GaSb (strain: +1.3%) was studied in HSE with spin-orbit coupling, exact exchange interpolated by composition, where its lowest indirect valley (X or L) energy above the direct valley equals 0.245 eV.
Within HSE with spin-orbit coupling, exact exchange interpolated by composition, InAs (strain: +1.25%) is found to have a lowest indirect valley (X or L) energy above the direct valley of 1.21 eV.
Within HSE with spin-orbit coupling, exact exchange interpolated by composition, GaInSb2 at +1.1% strain is found to have a lowest indirect valley (X or L) energy above the direct valley of 0.374 eV.
Within HSE with spin-orbit coupling, exact exchange interpolated by composition, GaIn3As3P at +2% strain is found to have a lowest indirect valley (X or L) energy above the direct valley of 0.589 eV.
Ga₃InSb₄ (strain: −1.2%) was studied in HSE with spin-orbit coupling, exact exchange interpolated by composition, where its lowest indirect valley (X or L) energy above the direct valley equals 0.284 eV.
Within HSE with spin-orbit coupling, exact exchange interpolated by composition, In4AsP2Sb at −2% strain is found to have a lowest indirect valley (X or L) energy above the direct valley of 0.796 eV.
GaIn₃As₄ (strain: −1.15%) was studied in HSE with spin-orbit coupling, exact exchange interpolated by composition, where its lowest indirect valley (X or L) energy above the direct valley equals 0.587 eV.
Within HSE with spin-orbit coupling, exact exchange interpolated by composition, Ga₂In₂As₃P (strain: +0.5%) is found to have a lowest indirect valley (X or L) energy above the direct valley of 0.495 eV.